Simulation summary

We ran LDA on SrCa (P4/mmm) and found that its electronic density of states near the Fermi level (within about 0.4 eV) is 1.370 states/eV per atom, its G_VRH is 7.36 GPa, its E_Hill is 19.19 GPa, its maximum zone-centre vibrational frequency of the computational cell is 151.1 cm-1, its ν (Hill average) is 0.305 and its polycrystalline P-wave velocity is 3.260 km/s.
We ran LDA on CdPb (P4/mmm) and found that its electronic density of states near the Fermi level (within about 0.4 eV) is 0.425 states/eV per atom.
We ran r2SCAN on fcc palladium (remark: doubtful) and found that its electronic density of states near the Fermi level (within about 0.4 eV) is 1.547 states/eV per atom.
We ran LDA on Ru (Fm-3m) and found that its electronic density of states near the Fermi level (within about 0.4 eV) is 1.036 states/eV per atom.
We ran LDA on CHf2N (P4/mmm, tetragonal) and found that its electronic density of states near the Fermi level (within about 0.4 eV) is 0.219 states/eV per atom.
When RuIr intermetallic (P4/mmm, tetragonal) is calculated with PBEsol, the electronic density of states near the Fermi level (within about 0.4 eV) is 0.911 states/eV per atom, the G_VRH is 249.1 GPa, the E_Hill is 611.0 GPa, the maximum zone-centre vibrational frequency of the computational cell is 188.0 cm-1, the mixing energy relative to Ir and Ru in the Fm-3m structure is -91.50 meV/atom and the ν (Hill average) is 0.227.
When Li2AlZn intermetallic (F-43m, cubic) ((1,1) superlattice) is calculated with PBE, the electronic density of states near the Fermi level (within about 0.4 eV) is 0.234 states/eV per atom, the G_VRH is 40.88 GPa, the E_Hill is 95.65 GPa, the maximum zone-centre vibrational frequency of the computational cell is 422.0 cm-1, the ν (Hill average) is 0.170 and the polycrystalline P-wave velocity is 5.911 km/s.
We ran WC on bcc gold and found that its electronic density of states near the Fermi level (within about 0.4 eV) is 0.278 states/eV per atom.